Simulation summary

Task: estimate the PBEsol result for SmTi2FeN (P4/mmm) (at 3 GPa).
Answer: cell volume per atom 15.1 A^3/atom

Q: What does PET-MAD-S 1.6 (machine-learned potential) give for ordered Hg<sub>0.6</sub>Zn<sub>0.4</sub>Se (R3m, no. 160)?
A: The cell volume per atom is 26.8 A^3/atom.

Task: estimate the EAM (force field) result for Cu4Ag5 (I4/mmm).
Answer: cell volume per atom 15.2 A^3/atom

Task: estimate the PBEsol result for YNi<sub>2</sub>Ga<sub>2</sub> (Fddd, no. 70).
Answer: cell volume per atom 16.3 A^3/atom